DFT results

Q: What does r2SCAN give for magnesium at the Σ13 (510)[001] symmetric tilt boundary of face-centered cubic Al (solute on the roomiest Al site, 1.22 nm² of boundary per solute atom) (remark: this method missed its lab check)?
A: The segregation energy from a substitutional site in bulk Al (negative if bound) is -0.62 eV.